Computed values

orthorhombic TiCrB$_2$ in Pmc2$_1$, #26 by r2SCAN → formation energy -0.71 eV per atom
HgReO3 in P21/m by r2SCAN+rVV10 → formation energy -1.21 eV per atom
trigonal Cu$_2$Co$_5$O$_8$ in P-3m1, #164 by r2SCAN+U → formation energy -1.01 eV per atom
hexagonal NbVS$_3$ in P6$_3$22, #182 by r2SCAN+rVV10 → formation energy -1.34 eV per atom
tetragonal ordered In$_{0.8}$Al$_{0.2}$N in I-4, #82 by r2SCAN → formation energy -0.37 eV per atom
trigonal Mn$_3$Se$_2$S in P-3m1, #164 by r2SCAN+rVV10 → formation energy -0.96 eV per atom
rhombohedral MoS in R-3m, #166 by r2SCAN+rVV10 → formation energy -0.51 eV per atom
SrRuO5 in P21/c by r2SCAN → formation energy -1.52 eV per atom